Crystal; Case; Method; Remark; Core-level C 1s binding-energy shift (relative to C bonded to O and 2 C in gaseous Hthd, a mean over 2 such atoms) [eV]
SiO2(101) (α-cristobalite, single SiOH: 4.9 nm⁻²); "C atom (in a molecule with no bond to the surface; bonded to O and 2 C; one of 2 alike) of intact adsorbed 2,2,6,6-tetramethyl-3,5-heptanedione (enol), θ = 0.61 nm⁻²"; PBEsol ΔSCF on r2SCAN+rVV10 geometries; not checked against measurements; 0.41